{"formula": "Na4TlCl4Br", "sg": "R-3m", "xc": "GGA-PBE", "electron effective mass [electron masses]": 1.07}
{"formula": "Sn2PtS3Se3", "sg": "Cm", "xc": "rVV10", "remark": "doubtful", "electron effective mass [electron masses]": 0.62}
{"formula": "Sn4Ge8SeS3Te8", "sg": "P3m1", "xc": "GGA-PBE", "electron effective mass [electron masses]": 0.32}
{"formula": "GaAlO3", "sg": "R32", "xc": "GGA-PBE", "electron effective mass [electron masses]": 0.31}
{"formula": "BiTeI", "sg": "P3m1", "case": "two-dimensional (2D) nanosheet, 2 layers", "xc": "r2SCAN+SOC", "electron effective mass [electron masses]": 0.28}
{"formula": "ordered In0.5Ga0.5AlO3", "sg": "R3", "xc": "RPBE", "electron effective mass [electron masses]": 0.27}
{"formula": "SnGeSi4", "sg": "C2221", "xc": "GLLB-SC", "electron effective mass [electron masses]": 0.28}
{"formula": "SrTe2O6", "sg": "Cmcm", "xc": "GGA-PBEsol", "electron effective mass [electron masses]": 1.13}